Calculated properties

orthorhombic YF3 in Pnma, Si on F's site, on the 4c site with 3 Y + 8 F neighbours at a mean 2.63 Å
functional: DD-RSH-CAM
remark: this charge state isn't settled
shortest Si–Y bond length, q = -3: 2.62 Å
off-center displacement of Si (charge state -3): 1.16 Å
shortest Si–Y bond length, q = -4: 2.77 Å
off-center displacement of Si (charge state -4): 1.36 Å
shortest Si–Y bond length, q = -5: 2.72 Å
off-center displacement of Si (charge state -5): 1.35 Å